PbO, sheet by HSE => computed band gap 3.4 eV
ScBa2Cu3O7 (Pmmm), at 4 GPa by r²SCAN => volume 12 Å³/atom